1. Pt2AuZn [P4/mmm]: HSE03+SOC DOS near EF (about ±0.4 eV) 0.337 states/eV per atom
2. YbBi2O4I [P4/mmm], substitutional S impurity at the O site, 1 out of 16: GAM DOS near EF (about ±0.4 eV) 0.615 states/eV per atom
3. Ca2MgAu4Ga3 [P-4m2]: HSE03 DOS near EF (about ±0.4 eV) 0.389 states/eV per atom
4. LaPt [Cmcm], neutral vacant La site, 24-site supercell: OFR2 DOS near EF (about ±0.4 eV) 0.675 states/eV per atom
5. La4BiAsPTe [P2/m]: r2SCAN DOS near EF (about ±0.4 eV) 0.334 states/eV per atom, mixing enthalpy with respect to P2/m La4BiAs2Te and P2/m La4BiP2Te 0.177 meV/atom
6. La2Pd3ZnGe4 [P-4m2], neutral vacant Pd site (4-fold site), 30-site supercell: BEEF-vdW DOS near EF (about ±0.4 eV) 0.450 states/eV per atom
7. ordered ScAs0.5Sb0.5 [P4/mmm], substitutional Bi impurity at the As site, 1 out of 8: r²SCAN+rVV10 DOS near EF (about ±0.4 eV) 0.149 states/eV per atom
8. Sr2CaAu2 [P4/mbm], neutral vacant Sr site, 40-site supercell: r2SCAN DOS near EF (about ±0.4 eV) 0.573 states/eV per atom
9. W3VS7Te [P3m1]: optPBE-vdW DOS near EF (about ±0.4 eV) 0.184 states/eV per atom, spin polarization near the Fermi level -28.45 %, largest atomic spin magnetic moment 0.707 μ_B
10. BaRu2BP [I4mm], neutral vacant Ba site, 25-site supercell: r2SCAN (remark: doubtful: the average over energy may be far from the value at the Fermi level itself, and can even change the other way) DOS near EF (about ±0.4 eV) 0.386 states/eV per atom
11. La2Ir3AgSb4 [P-4m2], substitutional In impurity at the Ir site (4-fold site), 1 out of 12: r2SCAN DOS near EF (about ±0.4 eV) 0.380 states/eV per atom
12. CaMg5Pt6 [Cmmm], substitutional Pb impurity at the Mg site (site 2 of 3), 1 out of 15: r2SCAN DOS near EF (about ±0.4 eV) 0.236 states/eV per atom